## Sn2Si5C6Ge in R3m
DFT (LDA) results
density of states within about 0.4 eV of the Fermi level: 0.093 states/eV per atom

## TaW3S5Se3 in Cm, neutral missing S atom (site 5 of 5), 24-atom cell
rVV10 results
density of states within about 0.4 eV of the Fermi level: 0.380 states/eV per atom

## YPtAg2 in I4/mmm, In substituting for Ag, 1 in 18
DFT-r2SCAN results
density of states within about 0.4 eV of the Fermi level: 0.301 states/eV per atom

## Mg13Ag2 in P-1, Ag-site Li, 1 in 6
DFT-HSE06 results
remark: doubtful
density of states within about 0.4 eV of the Fermi level: 0.304 states/eV per atom

## Ba8AuN2 in P-1, N-site O, 1 in 6
DFT-r2SCAN results
density of states within about 0.4 eV of the Fermi level: 0.875 states/eV per atom

## Zr2TiIn in P4/mmm, Zr-site Nb, 1 in 16
r2SCAN+SOC results
density of states within about 0.4 eV of the Fermi level: 1.055 states/eV per atom

## Ta3V2N5 in P-6m2, N-site O (site 1 of 3), 1 in 20
AM05+U results
density of states within about 0.4 eV of the Fermi level: 0.139 states/eV per atom

## Au5Ag4Zn4 in P-1, neutral Ag-on-Au antisite (next to 3 Ag, 4 Au and 5 Zn), 26-atom cell
DFT-PBEsol results
remark: doubtful
density of states within about 0.4 eV of the Fermi level: 0.302 states/eV per atom

## WVS3Se in P3m1, neutral V vacancy (next to 3 S and 3 Se), 36-atom cell
DFT-r2SCAN results
remark: doubtful: the cells may differ in a second way, such as a distortion that only some of them made, so their differences needn't come from the stated change
density of states within about 0.4 eV of the Fermi level: 0.250 states/eV per atom
spin polarisation near the Fermi level: 3.59 %
net spin moment of the cell: 3.369 μB

## CoPd2Ni4 in R3m, Ag substituting for Pd (next to 3 Co, 3 Ni and 6 Pd), 25% Ag
DFT-PBEsol results
density of states within about 0.4 eV of the Fermi level: 1.384 states/eV per atom
spin polarisation near the Fermi level: -62.22 %
net spin moment of the cell: 9.443 μB
largest spin moment on one atom: 1.845 μB

## HfTa2NbC4 in R3m, W substituting for Hf, 1 in 4
HSE03 results
density of states within about 0.4 eV of the Fermi level: 0.270 states/eV per atom

## FeNiZn2 in P4mm, neutral Fe antisite on the Zn site (next to 4 Ni and 8 Zn), 32-atom cell
DFT-HSE06 results
density of states within about 0.4 eV of the Fermi level: 0.274 states/eV per atom
spin polarisation near the Fermi level: -33.34 %
largest spin moment on one atom: 3.151 μB

## Pd3Cu3In2 in Pmmm
DFT-HSE06 results
density of states within about 0.4 eV of the Fermi level: 0.258 states/eV per atom

## La2Ir5Ni5 in Pmmm, Ag substituting for Ir (next to 4 Ir and 4 Ni), 10% Ag
HSE03 results
density of states within about 0.4 eV of the Fermi level: 0.625 states/eV per atom

## MnCuPt8Pd6 in Cmmm
vdW-DF2 results
density of states within about 0.4 eV of the Fermi level: 1.155 states/eV per atom
spin polarisation near the Fermi level: 7.55 %
largest spin moment on one atom: 3.506 μB

## HfZr3Bi4 in Pmmn, Hf-site Sc, 1 in 4
HSE03 results
density of states within about 0.4 eV of the Fermi level: 0.505 states/eV per atom

## Ti2FeIr2CuAl2 in P-4m2
DFT-PBEsol results
density of states within about 0.4 eV of the Fermi level: 0.565 states/eV per atom

## Hf5Ti2C7 in P-1, Hf-site Zr (site 3 of 3), 1 in 10
DFT-HSE06 results
density of states within about 0.4 eV of the Fermi level: 0.105 states/eV per atom

## BaInP in Pnma
DFT-r2SCAN results
density of states within about 0.4 eV of the Fermi level: 0.166 states/eV per atom

## delafossite PdCoO2, Pd-site Zr, 1 in 7
DFT-HSE06 results
density of states within about 0.4 eV of the Fermi level: 0.135 states/eV per atom

## Ti3VO8 in Immm
GAM results
density of states within about 0.4 eV of the Fermi level: 0.276 states/eV per atom
spin polarisation near the Fermi level: 97.51 %
largest spin moment on one atom: 1.039 μB

## MgIn5Se8 in I-4m2, neutral In vacancy (6-fold site), 28-atom cell
DFT-HSE06 results
density of states within about 0.4 eV of the Fermi level: 0.376 states/eV per atom

## Ti3Mo2Cu in P4/mmm, neutral missing Mo atom, 24-atom cell
DFT-r2SCAN results
density of states within about 0.4 eV of the Fermi level: 1.088 states/eV per atom

## TiAuZnGa in Pmmm
DFT-HSE06 results
density of states within about 0.4 eV of the Fermi level: 0.452 states/eV per atom